Simulation summary

r²SCAN gives Ba₃MgAg₂ in P4/mmm, No. 123 an elastic shear modulus of 11.7 GPa, an E of 29.8 GPa, a transverse contraction ratio of 0.27, a D_calc of 4.95 g cm⁻³, a bulk modulus −V(∂P/∂V) of 22.0 GPa and a universal anisotropy of 0.14. r²SCAN gives MnIn₂AlS₆ in C2/c, No. 15 a shortest Mn–S bond length of 2.36 Å, a shortest Al–S bond length of 2.38 Å and a shortest In–S bond length of 2.44 Å. r2SCAN+U gives CrSnMoO₆ in P4₂nm, No. 102 a single-crystal elastic constant C11 of 292 GPa, a single-crystal elastic constant C12 of 196 GPa, a single-crystal elastic constant C13 of 162 GPa, a single-crystal elastic constant C33 of 453 GPa, a single-crystal elastic constant C44 of 118 GPa and a single-crystal elastic constant C66 of 217 GPa. HSE06 predicts that C11H17Cl3O4 in P21 has a calculated band-gap energy of 5.73 eV.